Computed values

BiRhO3 in No. 87 was studied in r2SCAN, where its ρ_calc equals 8.29 g/cm^3, its E_compound − E_competing phases equals 86 meV atom⁻¹ and its cohesive energy of the solid equals 4.26 eV per atom.
Within RPBE, Ti6CN5 in No. 12 is found to have a ΔE_N (RPBE) of 0.11 eV.